DFT results

r²SCAN gives CaMg2F6 (P63/mcm) a magnetic moment of 0.00 μB/atom. r2SCAN+U gives titanium oxyfluoride (TiOF<sub>2</sub>) (P-6m2) a magnetic moment of 0.00 μB/atom. HSE gives the thorium titanium oxide ThTiO<sub>4</sub> (I4<sub>1</sub>/a) a magnetic moment of 0.00 μB/atom. r2SCAN+rVV10 predicts that the potassium indium selenide KInSe<sub>2</sub> (I-42d) has a density of 4.10 g/cm³, an energy above competing phases of 52 meV/atom and a cohesive energy of 3.30 eV/atom. r²SCAN predicts that the uranium molybdenum boride UMoB<sub>4</sub> (Cmmm) has a density of 9.89 g/cm³, an energy above competing phases of 3 meV/atom and a states at Fermi level of 0.44 per eV per atom. HSE predicts that the rubidium beryllium fluoride RbBe<sub>2</sub>F<sub>5</sub> (C2) has a calculated least direct gap of 9.60 eV. r²SCAN gives the magnesium vanadium boride Mg<sub>2</sub>VB<sub>6</sub> (P6/mmm) a volume of 8.8 Å³/atom. r²SCAN gives aluminum oxyfluoride (AlOF) (Pmmn) a magnetic moment of 0.00 μB/atom. r²SCAN predicts that MnFe3N4 (P-43m) has a volume of 10.9 Å³/atom. HSE predicts that cubic perovskite potassium manganese fluoride has a calculated least direct gap of 5.20 eV, a density of 3.36 g/cm³ and an energy above competing phases of -17 meV/atom. Experiment gives KMnF3 (Pm-3m) a density of 3.42 g/cm³ (perovskite). r²SCAN gives the potassium ruthenium fluoride KRuF<sub>4</sub> (Cmcm) a volume of 15.9 Å³/atom. r²SCAN predicts that BaZn<sub>2</sub>(PO<sub>4</sub>)<sub>2</sub> (P-3) has a calculated least direct gap of 4.96 eV. r²SCAN gives TiNi4As2 (P42/mnm) a volume of 12.6 Å³/atom. GGA-PBE predicts that K2CrF6 (Fm-3m) has a magnetic moment of 0.22 μB/atom. r²SCAN gives the cesium silver phosphide Cs<sub>3</sub>Ag<sub>3</sub>P<sub>2</sub> (Cmcm) a calculated band gap of 1.28 eV. HSE predicts that CaSn2F6 (P-1) has a calculated band gap of 4.30 eV.